Computed values

At the r²SCAN level, Na substituting for Ca in CaPtAl (P4/nmm) (1 in 8) shows a density of states N(E) averaged over approximately E_F ± 0.4 eV of 0.448 states/eV per atom.
At the HSEsol level, the V_Sr^{×} defect (site 2 of 2) in trigonal Sr3Ta2TiO9 (P-3m1) (30-atom cell) shows a density of states N(E) averaged over approximately E_F ± 0.4 eV of 0.184 states/eV per atom.
At the GGA-PBEsol level, the V_As^{×} defect (next to 5 Sc and 1 Ti) in tetragonal Sc4TiAs5 (I4/m) (40-atom cell) shows a density of states N(E) averaged over approximately E_F ± 0.4 eV of 0.379 states/eV per atom.
According to GGA-PBEsol, tetragonal CuSiP2 (I-42d) has a density of states N(E) averaged over approximately E_F ± 0.4 eV of 0.473 states/eV per atom, a C11 of 105.0 GPa, a C12 of 114.8 GPa, a C13 of 88.42 GPa, a C33 of 138.7 GPa and a C44 of 24.30 GPa.
According to r2SCAN+SOC, the V_C^{×} defect (site 1 of 2) in tetragonal Ge3C2 (I-4m2) (50-atom cell) has a density of states N(E) averaged over approximately E_F ± 0.4 eV of 0.129 states/eV per atom.
At the r²SCAN level, trigonal TiTa3W2N6 (P3m1) shows a density of states N(E) averaged over approximately E_F ± 0.4 eV of 0.319 states/eV per atom, a spin polarization near the Fermi level of -17.89 % and a highest spin moment of any atom of 0.351 μ_B.
At the rMS-RPBEl level, hexagonal SrLa2Cu3Ag3 (P-62m) shows a density of states N(E) averaged over approximately E_F ± 0.4 eV of 0.612 states/eV per atom.
According to HSE, orthorhombic Ba2CuO3 (Immm) has a density of states N(E) averaged over approximately E_F ± 0.4 eV of 0.090 states/eV per atom.
According to HSE, the V_Mo^{×} defect in tetragonal NbMoNi2Al4 (P-4m2) (32-atom cell) has a density of states N(E) averaged over approximately E_F ± 0.4 eV of 0.562 states/eV per atom.
At the HSE level, Pd2Au7CuSn6 (Pm) shows a density of states N(E) averaged over approximately E_F ± 0.4 eV of 0.300 states/eV per atom.
At the r2SCAN+SOC level, the Sb_Sc^{×} defect (11-fold site) in trigonal Sc6IrSb2 (P31m) (27-atom cell) shows a density of states N(E) averaged over approximately E_F ± 0.4 eV of 0.833 states/eV per atom.
According to r2SCAN-L, the Ir_Cr defect in L12-ordered CrPt3 (1 in 8) (remark: doubtful) has a density of states N(E) averaged over approximately E_F ± 0.4 eV of 1.179 states/eV per atom, a spin polarization near the Fermi level of 39.55 %, a M_tot per cell of 18.77 μ_B and a highest spin moment of any atom of 2.967 μ_B.
At the DFT-LDA level, the P_S defect (site 3 of 3) in monoclinic Ag2GaS3 (Cc) (1 in 24) shows a density of states N(E) averaged over approximately E_F ± 0.4 eV of 0.522 states/eV per atom.
At the r2SCAN+D3(BJ) level, the P_V^{×} defect (8-fold site) in hexagonal V5P3 (P63/mcm) (32-atom cell) shows a density of states N(E) averaged over approximately E_F ± 0.4 eV of 0.786 states/eV per atom.
According to r²SCAN, monoclinic Mg3Y4Ru2 (P2/m) has a density of states N(E) averaged over approximately E_F ± 0.4 eV of 0.744 states/eV per atom.
According to WC, tetragonal Sc4FeRuPd2 (P4/mmm) has a density of states N(E) averaged over approximately E_F ± 0.4 eV of 0.451 states/eV per atom.